Calculated properties

| crystal | symmetry | method | result |
|---|---|---|---|
| NaPbSI | R3m | r²SCAN+rVV10 | VBM-referenced center of mass of the occupied I 5p partial DOS -1.85 eV |
| Ba4Br6O | P6_3mc, hexagonal | r²SCAN+rVV10 | mean net atomic charge of Ba from Bader analysis 1.55 e; mean net atomic charge of O from Bader analysis -1.44 e; mean net atomic charge of Br from Bader analysis -0.79 e |